Calculated properties

compound  system  functional  remark  solute binding energy relative to a substitutional site in bulk Mo, negative if bound [eV]
Ar at a Σ = 11 (332)[1-10] symmetric tilt GB in body-centred cubic Mo  segregation site: most compressed Mo, boundary area per solute atom = 0.93 nm²  DFT-r2SCAN  this method missed its lab check  -0.60